First-principles data

Q: What does HSE06 hybrid DFT give for the (11-20) surface of Mg2BiN in R-3m (8.2 Å film)?
A: The work function is 4.44 eV.